ωB97M(2) with measured sublimation enthalpies predicts that the reaction 1/2 [Cu(Me-amd)]2(g) + 1/2 CH3CH2OH(g) → Cu(s) + HMe-amd(g) + 1/2 CH3CHO(g) (HMe-amd: N,N'-dimethylacetamidine, Me-amd: N,N'-dimethylacetamidinate) (remark: the same calculation in ωB97M-V missed its lab check) has a reaction enthalpy at 298 K of 0.09 eV.
ωB97M(2) with measured sublimation enthalpies predicts that the reaction Mo((CH3)3CN)2(N(CH3)2)2(g) + 8 O3(g) → Mo(s) + 12 CO2(g) + 15 H2(g) + 2 N2(g) (remark: the same calculation in ωB97M-V missed its lab check) has a reaction enthalpy at 298 K of -61.44 eV.
CCSD(T) with measured sublimation enthalpies gives the reaction Ir(CH2CHCH2)(CO)3(g) + 3 (CH3)2NNH2(g) → Ir(s) + 3 CH3NCH2(g) + 3 HCN(g) + 3 CO(g) + 11/2 H2(g) a reaction enthalpy at 298 K of 4.57 eV.
ωB97M-V with measured sublimation enthalpies predicts that the reaction Ni(dmap)2(g) + 2 BH3(g) → Ni(s) + 2 BH2OCH(CH2N(CH3)2)(CH3)(g) + H2(g) (dmap: 1-dimethylamino-2-propoxide) (remark: this method missed its lab check) has a reaction enthalpy at 298 K of -4.59 eV.